crystal	space group	system	functional	result
BN	F-43m	primary B recoil, one 117 eV recoil event along [-1 1 0.2] in a 184-atom cell at 0 K, 4-fold coordinated by N, launched 43° from the vector to a bonded neighbour, initial line of flight passing 0.3 Å from the B atom 2.5 Å ahead	r2SCAN molecular dynamics	recoil atom displacement after 23.14 fs 3.91 Å; recoil atom displacement after 33.89 fs 3.95 Å; recoil atom displacement after 51.09 fs 4.70 Å; recoil atom displacement after 77.07 fs 4.99 Å; recoil atom displacement after 114.93 fs 3.45 Å; recoil atom displacement after 171.02 fs 2.86 Å
AlF3	-	primary F recoil, α-AlF3, 2 Al neighbours, 176-atom supercell at 0 K, PKA direction ≈3° from [11-20], 39° from the closest bond direction, impact parameter 0.2 Å with the F atom 4.8 Å ahead, single trajectory at E_PKA = 22.6 eV	r2SCAN molecular dynamics	recoil atom displacement after 30.58 fs 2.40 Å; recoil atom displacement after 45.57 fs 2.79 Å; recoil atom displacement after 69.64 fs 3.02 Å; recoil atom displacement after 101.99 fs 3.07 Å; recoil atom displacement after 153.45 fs 3.38 Å; recoil atom displacement after 226.74 fs 3.67 Å